Calculated properties

## In2GaAsPSb (Pm), 1 + 1 superlattice
PET-OMat-S (machine-learned potential) results
incompressibility: 47 GPa

## ZnCdS2 (P3m1, trigonal)
LDA (VWN) results
calculated bandgap: 1.21 eV